Q: What does r²SCAN give for Ti$_6$InGa in P$\bar{6}$m2, No. 187?
A: The shortest Ti–Ti distance is 2.84 Å, the nearest-neighbour bond length d(Ti–Ga) is 2.88 Å and the nearest-neighbour bond length d(Ti–In) is 2.90 Å.

Task: estimate the r²SCAN+rVV10 result for C16H13NO7Zn in P-1.
Answer: m$_h$ at 6° to [100] 1.1 m0 and hole effective mass m$_h$* at 2° from [001] 7.5 m0

Task: estimate the r²SCAN+U+rVV10 result for AgCrF$_6$ in P$\bar{1}$, No. 2.
Answer: hole effective mass at 17° from the normal to the ac plane 4.1 m0, hole effective mass along a direction 21° from [1$\bar{1}$$\bar{1}$] 5.2 m0 and hole effective mass along a direction 11° from [01$\bar{1}$] 7.5 m0

Task: estimate the r²SCAN+rVV10 result for BaCd$_2$AsP in P3m1, No. 156.
Answer: ΔE$_{hull}$ 3 meV per atom, cohesive energy of the solid 3.07 eV atom⁻¹ and calculated density 5.91 g/cm³

Task: estimate the r²SCAN+rVV10 result for Tl$_3$Ba$_2$NpS$_6$ in C2/m, No. 12.
Answer: number of electrons in occupied 6s states per Tl atom 1.9, occupied Tl 6s band centre relative to the VBM -4.23 eV, number of electrons in occupied 6p states per Tl atom 1.0, number of electrons in occupied 5p states per Ba atom 6.0, occupied Ba 5p band centre relative to the VBM -12.44 eV and number of electrons in occupied 6d states per Np atom 2.6

Task: estimate the r²SCAN+rVV10 result for RbYSeS in P6$_3$mc, No. 186.
Answer: ΔE(VB1–VB2) 0.00 eV

Q: What does r²SCAN give for ScMg$_2$Au$_3$ in P$\bar{3}$m1, No. 164?
A: The average volume of scandium atoms by Bader partitioning is 10.6 Å^3, the average volume of magnesium atoms by Bader partitioning is 5.8 Å^3 and the average volume of gold atoms by Bader partitioning is 28.8 Å^3.

Q: What does HSE give for Sr$_3$RuO$_6$ in P1, No. 1?
A: The computed minimum direct energy gap is 0.55 eV.